Calculated properties

Within LAK with a full core hole on r2SCAN geometries, an O atom (neighbours Ga at 1.92 Å (which has 5 O), Zn at 1.97 Å (4 O), Zn at 2.06 Å (5 O), In at 2.18 Å (5 O)) in a-InGaZnO4 (sample 8, generated by quenching, no defect introduced, smeared by 1 eV, energy axis anchored to the peak position measured for ZnO) (remark: such values missed their lab check; a learned potential made the glass) is found to have a rising-edge energy at 0.25 Mb in the O K-edge absorption spectrum of 532.37 eV, an intensity-weighted mean energy of the O K-edge absorption (528–548 eV) of 538.77 eV, a location of the 1st of 4 maxima in the O K-edge absorption cross-section of 534.4 eV, a position of the 2nd of 4 oxygen K-edge absorption peaks of 538.8 eV, a photon energy at the 3rd of 4 O K-edge absorption maxima of 542.3 eV and an energy position of peak 4 of 4 in the O K-edge X-ray absorption near-edge structure of 545.9 eV.